DFT results

crystal  symmetry  theory  absolute value of eQV_zz/h at the nitrogen nucleus [MHz]  highest ν_NQR(N) [MHz]
NiCaPN  P4/nmm  r²SCAN  0.908  0.681